First-principles data

Measurements on Mn0.50Zn0.50 (alloy, β1, CsCl type, Pm-3m) find an ordered moment of 3.4 μB (for Mn, canted, total Mn moment, neutron diffraction). At the DFT-PBE level, B2 MnZn (space group Pm-3m) shows a density of states within about 0.4 eV of the Fermi level of 0.609 states/eV per atom and a largest spin moment on one atom of 3.372 μB.
At the RPBE level, ordered In0.25Ga0.75Sb (space group Amm2) shows a theoretical gap between filled and empty levels of 0.000 eV.
At the PBE+D3(BJ) level, a silicon dopant on a gallium site (next to 1 Ga and 3 Se) in InGa3Se2S2 (space group P3m1) (1 in 12) shows a theoretical gap between filled and empty levels of 0.000 eV.
According to DFT-r2SCAN, a neutral W vacancy (6-fold site) in CuGaW2O8 (space group P2) (24-atom cell, from the pure elements) (remark: doubtful: it includes the strain energy of another functional's geometry) has a defect formation energy of 12.3 eV.
At the revPBE+D3(BJ) level, a 2D slab of Si2CO2 (space group I-4m2) (3 layers) shows an electron affinity of 4.3 eV.
At the DFT-PBEsol level, a neutral vacant oxygen site (next to 1 Ge and 2 Si) in ordered Ge0.5Si0.5O2 (space group P-421m) (24-atom cell) shows a mean outward shift of the defect site's first shell of neighbours of -0.044 Å and a largest shift of a host atom of 0.436 Å.
At the HSE06@PBE level, a sheet of Hf2ZrS6 (space group C2/m) (2 layers) shows a theoretical band gap of 2.0 eV.
According to DFT-PBE, the (010) surface of WNb (space group Cmmm) (4.6 Å film) has a density of states within about 0.2 eV of the Fermi level of 1.275 states/eV per atom.
At the DFT-PBEsol level, a carbon dopant on a nitrogen site (next to 3 Si) in Hf3Si3N8 (space group R3) (1 in 16) shows a lattice constant a of 9.202 Å, a lattice constant c of 6.635 Å, a mean distance from the doped site to its 3 nearest neighbours of 1.878 Å and a change in volume per atom of 1.040 %.
At the DFT-PBEsol level, a neutral Te vacancy (site 1 of 5) in Al7Te10 (space group R32) (34-atom cell) shows a theoretical widest gap near the Fermi level of 0.822 eV and a theoretical gap between filled and empty levels of 0.822 eV.
According to r²SCAN+rVV10, the (010) surface of VW2CN2 (space group Amm2) (5.7 Å film) (remark: doubtful: it includes the strain energy of another functional's geometry) has a surface energy of 3.3 J/m2.
According to DFT-PBEsol, the (100) surface of CoNiSi4 (space group C2/m) (12.3 Å film) has a density of states within about 0.2 eV of the Fermi level of 0.254 states/eV per atom.
According to DFT-PBEsol, a neutral vacant indium site (next to 4 P) in In3P2As (space group I-4m2) (30-atom cell) has a mean outward shift of the defect site's first shell of neighbours of -0.226 Å and a largest shift of a host atom of 0.226 Å.
At the DFT (LDA) level, the (11-20) surface of MnBi (space group P63/mmc) (8.6 Å film) shows a work function of 4.4 eV.
According to HSE06@PBE, the (11-20) surface of ordered AlP0.5As0.5 (space group P3m1) (6.0 Å film) has a theoretical smallest direct gap of 2.147 eV.
According to DFT-PBEsol, Mg2GeSiN4 (space group Pc) has a mean electron mass of 0.30 m_e.
At the DFT-PBEsol level, InGa2P2As (space group Cm) shows a theoretical smallest direct gap of 0.814 eV.
At the DFT-PBEsol level, TiCoCuAl (space group P4mm) shows a density of states within about 0.2 eV of the Fermi level of 0.697 states/eV per atom and a mean Fermi velocity of 3.015 10⁵ m/s.
At the r²SCAN+rVV10 level, a 2D slab of Sn2H (with Cl for the outermost H) shows an electron affinity of 6.4 eV.
According to DFT-r2SCAN, the (001) surface of r-TiAl2 (18.1 Å film) (remark: doubtful: it includes the strain energy of another functional's geometry) has a surface energy of 1.7 J/m2.
According to DFT-PBEsol, the neutral oxygen interstitial in LaB6 (space group Pm-3m) (28-atom cell, B-rich) has a defect formation energy of 0.2 eV.
According to DFT-PBEsol, AgCuSn (space group I4/mmm) has a density of states within about 0.2 eV of the Fermi level of 0.320 states/eV per atom, a shear modulus (Hill average) of 19.46 GPa, a Young's modulus (Hill average) of 54.47 GPa, an elastic constant C11 of 122.9 GPa, an elastic constant C12 of 54.51 GPa and an elastic constant C13 of 78.23 GPa.
According to DFT (LDA), a gallium dopant on an aluminum site (next to 1 As and 3 P) in Al3P2As (space group Imm2) (1 in 15) has a substitution energy of 0.4 eV.
At the DFT-PBE level, AgCuNiSn (space group Pmm2) shows a density of states within about 0.4 eV of the Fermi level of 0.436 states/eV per atom.
As measured, AlN (P63mc) has an ionisation energy of 9.5 eV (air-exposed epitaxial film, unchanged after sputter and anneal, synchrotron ARUPS). According to DFT-PBEsol, the (10-10) surface of AlN (13.5 Å film) has an ionization energy of 5.7 eV.
At the DFT-PBE level, GePb2 (space group I-4m2) shows a density of states within about 0.2 eV of the Fermi level of 0.322 states/eV per atom.
At the DFT-PBEsol level, a copper dopant on a magnesium site in MgHf2N3I (space group P4/mmm) (1 in 4) (remark: doubtful) shows a density of states within about 0.4 eV of the Fermi level of 0.192 states/eV per atom.
According to DFT-PBE, Zn3SSeTe (space group P3m1) (under +0.75% of biaxial strain in the (0001) plane (on the ordered crystal's own axes)) has a lattice constant a of 4.128 Å and a lattice constant c of 9.995 Å.
At the PBE+D3 level, a 2D slab of ordered Ga0.5Al0.5Te (space group P3m1) (3 layers) (remark: doubtful) shows an ionization energy of 4.8 eV.
According to r²SCAN+D3(BJ), a 2D slab of Sn3ZnO4 (space group Pmm2) (1 layer) (remark: doubtful) has an ionization energy of 5.1 eV.
At the DFT-PBEsol level, the (100) surface of RuRh5 (space group C2/m) (11.3 Å film) shows a work function of 5.1 eV.
At the DFT-PBEsol level, a gold dopant on a copper site in L11 NiCu (12.5% Au) (remark: doubtful) shows a spin polarisation near the Fermi level of -14.01 %, a net spin moment of the cell of 1.126 μB and a largest spin moment on one atom of 0.151 μB.